Computed values

Compound; Symmetry; System; Theory; Remark; Result
LuSeF; R-3m; -; DFT-PBE; -; computed E_g (direct) 2.544 eV
K₂CdF₂I₂; P4/mmm; -; r²SCAN+D3(BJ); -; V/N 30.0 Å^3/atom
GeTa2C2Sn; P3m1; -0.5% biaxial strain in the (0001) plane; MACE-MPA-0 (machine-learned potential); -; "strain energy per atom 0.483 meV per atom; mean in-plane stress (negative in compression) -0.919 GPa"
InGaAl₅As₇; Cm; +2% [010] uniaxial strain; DFT-PBE; -; "first-shell Al bond distance (max.) 2.514 angstrom; mean lateral strain ε_lat -0.487 %"
LiAg₃Cl₂Br₂; P4mm; -; GFN1-xTB (tight binding); -; computed E_g (direct) 2.680 eV
Pb₂ZrSnO₆; Pmm2; -; DFT-PBEsol; -; V/N 14.1 Å^3/atom
HfTiGe₂O₈; I-4; lattice parameters set to HfZrGe₂O₈ values; DFT (LDA); -; computed E_g (direct) 2.417 eV
ordered Hf₀.₇₅Zr₀.₂₅O₂; P-4m2; (100) plane strained biaxially by +1.5%; DFT-PBEsol; -; "directional harmonic mean hole mass ⟨1/m_h*⟩⁻¹ 1.186 m₀; strain energy per atom 4.137 meV per atom; mean in-plane stress (negative in compression) 4.260 GPa"
LiAg₂; P6/mmm; -; DFT-r2SCAN; -; "DOS within ~0.2 eV of E_F 0.274 states/eV per atom; mean Fermi velocity ⟨v_F⟩ 11.67 10⁵ m/s"
B2 CoFe; Pm-3m; -; DFT-r2SCAN; doubtful: it includes the strain energy of another functional's geometry; ΔE relative to Cmmm -96.11 meV per atom
Ru₂RhCo; Pmm2; (001) plane strained biaxially by +2%; DFT-PBEsol; -; "a 2.719 angstrom; cell parameter along the b axis 4.247 angstrom; length of lattice vector c 4.509 angstrom; density 11.61 g/cm^3; ⟨d_NN⟩ 2.593 angstrom; smallest first-neighbour distance of cobalt 2.587 angstrom"
HfVO₄; I-4m2; -3% biaxial (001) strain at constant perpendicular cell length; PET-OMat-S (machine-learned potential); -; "strain energy per atom 33.70 meV per atom; mean in-plane stress (negative in compression) -15.61 GPa"